{"formula": "Sc2Hf3Zr3N8", "sg": "#69", "xc": "hybrid DFT (HSE06)", "remark": "doubtful: it includes the strain energy of another functional's geometry", "energy of mixing from ScZr3N4 and ScHf3N4 in the Pm-3m structure [meV/atom]": -1.709}